First-principles data

According to r2SCAN+U, FeNaO2 (I-42d, No. 122) has a bulk modulus B0 of 73 GPa. At the r2SCANh level, wolframite-type MgWO4 (P2/c) shows a calculated direct band gap of 4.77 eV, a ρ of 6.95 g cm⁻³ and an E_compound − E_competing phases of -101 meV/atom. In the lab, it shows a band gap of 4.06 eV (wolframite, direct, optical absorption) and a density of 6.89 g/cm³. At the r2SCAN+U level, Re3Ni34O40 (I4/mmm, No. 139) shows a ρ of 7.14 g cm⁻³ and an E_compound − E_competing phases of 70 meV/atom. At the r2SCAN+rVV10 level, In4Co (Im-3m, No. 229) shows a net transport spin polarization along the majority-spin direction of 55 %, a Fermi velocity (RMS average) of 9.01 10⁵ m/s, a minimum directional plasma frequency of 6.58 eV, a resistivity–MFP product of 11.0 10⁻¹⁶ Ω m², a ρλ along the best axis of 11.0 10⁻¹⁶ Ω m² and a ρλ along the worst axis of 11.0 10⁻¹⁶ Ω m². According to r2SCAN+rVV10, Na2N2F (R-3m, No. 166) has a bulk modulus B0 of 46 GPa. At the DFT (r2SCAN) level, Y5N (R-3m, No. 166) shows a largest local moment of 0.19 Bohr magnetons, a saturation magnetic polarisation Js of 0.04 T, an unsigned degree of spin polarisation at EF of 28 % and an energy by which FM order is favored over the best competing order of -39 meV per magnetic atom. According to DFT (r2SCAN), Sr2CoO3 (Immm) has a ΔHf of -2.39 eV/atom. At the r2SCAN+rVV10 level, the (10-11) surface of CaMgZnAs2 (P3m1) shows a surface energy of 0.67 J m⁻². According to DFT (r2SCAN), an ordered Cr2Ga0.5Al0.5C(10-11) slab (P-6m2, No. 187) has a surface energy of 1.98 J m⁻². At the DFT (r2SCAN) level, a ZnRbPO4(20-1) slab (P21, No. 4) shows a surface energy of 0.53 J m⁻². According to r2SCAN+rVV10, an ordered Hg0.8Zn0.2Se(11-20) slab (R3m, No. 160) has an E_vac − E_VBM of 5.58 eV. At the r2SCAN+rVV10 level, VNb7La8O32 (P2, No. 3) shows a rigidity modulus of 44 GPa and a Young's modulus E of 116 GPa. At the DFT (r2SCAN) level, a Ta6CN(10-12) slab (P-31c, No. 163) shows a surface energy of 2.74 J m⁻². According to DFT (PBEsol), Ba4KO5 (Immm, No. 71) has a ΔHf of -2.25 eV/atom. According to r2SCAN, with independent particles, Sr4Pd5Zn3 (Pm) has an optical constant k of the film at 248 nm of 1.64 and an index of refraction of the film at 248 nm of 1.01. According to DFT (r2SCAN), perovskite WLaN3 has a bulk modulus B0 of 182 GPa. At the r2SCAN+rVV10 level, Ge3SbTe6 (P21/m, No. 11) shows a ΔHf of 0.02 eV/atom. According to DFT (r2SCAN), Mo has a ΔHf of 0.00 eV/atom. According to r2SCAN+rVV10, quasi-harmonic to first order, CuGeAsTe (R3m, No. 160) has a thermal expansion coefficient along the c axis at 300 K calculated with r2SCAN of 8.6 10⁻⁶/K. At the r2SCAN, of the electrons alone, at long wavelengths level, α-V2O5 shows a birefringence Δn of 0.528 and an optical refractive index of 2.237. When it is measured, the refractive index is 2.42. At the DFT (r2SCAN) level, NiCuSb2 (P-3m1) shows a ρ of 8.31 g cm⁻³, an E_compound − E_competing phases of 14 meV/atom, a cohesive energy of the solid of 3.54 eV/atom and a density of states at the Fermi energy of 0.35 per eV per atom. According to DFT (r2SCAN), half-Heusler BiNiY has a λ (r2SCAN, 0.05 holes/atom) of 0.12, a r2SCAN ωln for hole doping of 0.05 per atom of 16.1 meV, a r2SCAN superconducting transition temperature from anisotropic theory with 0.05 holes per atom of 0.0 K and a r2SCAN Tc for p-type doping of 0.05 holes per atom of 0.0 K. According to r2SCAN+rVV10 with independent particles and HSE06's gap, where absorption reaches 1 per μm, NbLiK2Se4 (Fddd, No. 70) has an optical absorption edge taken at α = 1 μm⁻¹ of 2.72 eV. At the hybrid DFT (HSE06) level, RbLa2CuS4 (Cmcm) shows a calculated direct band gap of 2.10 eV.